{"formula": "ordered Ge0.2Si0.8C", "sg": "I-4m2", "case": "keeping the SnSi4C5 lattice", "xc": "r2SCAN", "calculated VBM–CBM gap [eV]": 1.72}
{"formula": "ordered Ba0.75Sr0.25MoO4", "sg": "P1", "case": "(010) in-plane biaxial strain of +1.5%, no out-of-plane cell relaxation", "xc": "r2SCAN", "mean nearest-neighbour (NN) spacing [Å]": 1.931, "shortest bond length from Sr to its first coordination sphere [Å]": 2.664, "longest Sr–neighbour distance in the first coordination sphere [Å]": 2.712}